At the RPBE//r²SCAN+rVV10 level, MoCl5 adsorbed on bare Cu(110) (1.08 nm² cell) (remark: not checked against measurements) shows an E_ads of the molecule (negative = bound) of -2.18 eV.
According to optB88-vdW//r²SCAN+rVV10, tetrakis(dimethylamido)hafnium adsorbed on a full inhibitor layer of 1-octanethiol (bound by OctSH → C8H17S* + ½ H2; 5.7 per nm²), less one molecule per cell, on bare ruthenium(0001) (1.57 nm² of surface per supercell) (remark: not checked against measurements; the reference layer relaxed to a lower form) has an E_ads of the molecule (negative = bound) of -0.84 eV.
At the optB88-vdW//r²SCAN+rVV10 level, HfCl4 adsorbed on a full inhibitor layer of 3-hexyne (bound by hexyne + H* → C6H11*; 3.1 per nm²) on O-covered TiN(111) (1 ML O in the sites the next N layer would occupy), 1/3 of the O carrying H (1.62 nm² of surface per supercell) (remark: not checked against measurements) shows an E_ads of the molecule (negative = bound) of -0.56 eV.
According to HSE06-D3(BJ)//r²SCAN+rVV10, dicarbonyl(cyclopentadienyl)cobalt adsorbed on a full inhibitor layer of acetic acid (bound by AcOH + OH* → C2H3O2* + H2O; 3.4 per nm²), less one molecule per cell, on amorphous SiO2 with 4.1 OH per nm² (1.45 nm² cell) (remark: not checked against measurements; one patch of a glass that a learned potential made; the slab has a lower form) has an E_ads of the molecule (negative = bound) of -0.68 eV.
At the optB88-vdW//r²SCAN+rVV10 level, tetrakis(dimethylamido)hafnium adsorbed on a full inhibitor layer of CF3C2H4SH (bound by CF3C2H4SH + OH* → C3H4SF3* + H2O; 3.3 per nm²) on OH-terminated amorphous HfO₂ (6.7 OH nm⁻²) (1.19 nm² of surface per supercell) (remark: not checked against measurements; one patch of a glass that a learned potential made) shows an E_ads of the molecule (negative = bound) of -1.07 eV.
At the rev-vdW-DF2//r²SCAN+rVV10 level, HfCl4 adsorbed on a full inhibitor layer of acetone (bound by acetone → C3H5O* + ½ H2; 4.7 per nm²) on bare tungsten(110) (1.48 nm² of surface per supercell) (remark: not checked against measurements; the adsorbed precursor has a lower state, perhaps behind a barrier) shows an E_ads of the molecule (negative = bound) of -0.39 eV.
At the rev-vdW-DF2//r²SCAN+rVV10 level, H2O adsorbed on a full inhibitor layer of butylphosphonic acid (bound by BuPO3H2 + OH* → PC4H10O3* + H2O; 1.4 per nm²) on a-WO₃ with 4.1 OH/nm² (W native oxide model) (1.46 nm² of surface per supercell) (remark: r2SCAN+rVV10 missed its lab check on layers' densities and losses; one patch of a glass that a learned potential made) shows an E_ads of the molecule (negative = bound) of -0.59 eV.
According to r²SCAN+rVV10, H2 adsorbed on Cu2O(100) with 5.6 bridging OH per nm² (a model of copper's native oxide), carrying the product of O-H* + MoO2Br2 → O-MoO2Br* + HBr (1.43 nm² cell) (remark: not checked against measurements) has an E_ads of the molecule (negative = bound) of -0.10 eV.
At the r²SCAN+rVV10 level, H2 adsorbed on β-Si3N4(0001) with 6.0 OH and 6.0 NH per nm², carrying the product of O-H* + Ru(PhEt)(Et-chd) → O-Ru(PhEt)(Et-chd·H)* (1.50 nm² of surface per supercell) (remark: not checked against measurements; the slab has a lower form) shows an E_ads of the molecule (negative = bound) of -0.08 eV.
According to optB88-vdW//r²SCAN+rVV10, tetrakis(dimethylamido)hafnium adsorbed on a full inhibitor layer of butylphosphonic acid (bound by BuPO3H2 + OH* → PC4H10O3* + H2O; 3.4 per nm²), less one molecule per cell, on a-MoO₃ with 4.1 OH/nm² (Mo native oxide model) (1.46 nm² of surface per supercell) (remark: not checked against measurements; its electronic state is in doubt; may be too low, as electrons probably enter the slab's coarsely sampled conduction band; one patch of a glass that a learned potential made; the reference layer relaxed to a lower form) has an E_ads of the molecule (negative = bound) of -2.08 eV.